Formula; Symmetry; Case; Functional; H-P bond distance at the defect in the 64-site cell with one k-point [Å]
zinc blende gallium phosphide; F-43m; H interstitial, defect charge +1, point group C3v; HSE06 at r²SCAN's lattice; 1.412